Computed values

Calculations on cubic perovskite TiBaO₃ with DFT (PBEsol) yield an energy relative to the Amm2 structure of 5.09 meV/atom.